Computed values

We ran DFT-r2SCAN on BaPdV2O8 [P-3] (at T = 300 K) and found that its cubic forces at classical thermal displacements percent of harmonic is 15, its four phonon percent of heat carrying phonons scattering is 11 and its tunnelling percent of conductivity is 11.
When InS [R-3m] (at T = 300 K) is calculated with r2SCAN+rVV10, the cubic forces at classical thermal displacements percent of harmonic is 19, the four phonon percent of heat carrying phonons scattering is 14 and the tunnelling percent of conductivity is 0.00.
We ran r2SCAN+rVV10 on SnSiO3 [R-3] (at 600 K) and found that its cubic forces at classical thermal displacements percent of harmonic is 16, its four phonon percent of heat carrying phonons scattering is 4 and its tunnelling percent of conductivity is 5.
We ran DFT-r2SCAN on Cu2Te2O5Br2 [P-4] (at T = 300 K) and found that its cubic forces at classical thermal displacements percent of harmonic is 18, its four phonon percent of heat carrying phonons scattering is 15 and its tunnelling percent of conductivity is 26.
When PrBi2O4Br [P4/mmm] (at 300 K) is calculated with DFT-r2SCAN, the cubic forces at classical thermal displacements percent of harmonic is 16, the four phonon percent of heat carrying phonons scattering is 15 and the tunnelling percent of conductivity is 4.
We ran r2SCAN+rVV10 on Ba2SrS3 [P-3m1] (at 600 K) and found that its cubic forces at classical thermal displacements percent of harmonic is 26, its four phonon percent of heat carrying phonons scattering is 11 and its tunnelling percent of conductivity is 6.
We ran DFT-r2SCAN on MgSiAsP [Cc] (at T = 600 K) and found that its cubic forces at classical thermal displacements percent of harmonic is 23, its four phonon percent of heat carrying phonons scattering is 12 and its tunnelling percent of conductivity is 2.
We ran DFT-r2SCAN on NaDyS2 [R-3m] (at T = 600 K) and found that its cubic forces at classical thermal displacements percent of harmonic is 28, its four phonon percent of heat carrying phonons scattering is 16 and its tunnelling percent of conductivity is 6.
We ran DFT-r2SCAN on Na14Cd2O9 [P-3] (at T = 300 K) and found that its cubic forces at classical thermal displacements percent of harmonic is 24, its four phonon percent of heat carrying phonons scattering is 7 and its tunnelling percent of conductivity is 23.
When AgGaGeS4 [I-4] (at T = 600 K) is calculated with DFT-r2SCAN, the cubic forces at classical thermal displacements percent of harmonic is 26, the four phonon percent of heat carrying phonons scattering is 27 and the tunnelling percent of conductivity is 12.
We ran DFT-r2SCAN on MgTiNi2Sb2 [I-42d] (at T = 600 K) and found that its cubic forces at classical thermal displacements percent of harmonic is 21, its four phonon percent of heat carrying phonons scattering is 6 and its tunnelling percent of conductivity is 6.
When BaSr2Ge3O9 [P-1] (at T = 600 K) is calculated with DFT-r2SCAN, the cubic forces at classical thermal displacements percent of harmonic is 23, the four phonon percent of heat carrying phonons scattering is 18 and the tunnelling percent of conductivity is 45.
We ran DFT-r2SCAN on YAgSeS [Cmm2] (at T = 300 K) and found that its cubic forces at classical thermal displacements percent of harmonic is 23, its four phonon percent of heat carrying phonons scattering is 16 and its tunnelling percent of conductivity is 12.
When CuAl3Se5 [P1] (at T = 600 K) is calculated with DFT-r2SCAN, the cubic forces at classical thermal displacements percent of harmonic is 26, the four phonon percent of heat carrying phonons scattering is 17 and the tunnelling percent of conductivity is 6.
When BaGa2Se2S2 [Cccm] (at T = 600 K) is calculated with r2SCAN+rVV10, the cubic forces at classical thermal displacements percent of harmonic is 26, the four phonon percent of heat carrying phonons scattering is 14 and the tunnelling percent of conductivity is 9.
When HfTi2Ni3PdAs4 [Pm] (at 600 K) is calculated with DFT-r2SCAN, the cubic forces at classical thermal displacements percent of harmonic is 25, the four phonon percent of heat carrying phonons scattering is 6 and the tunnelling percent of conductivity is 9.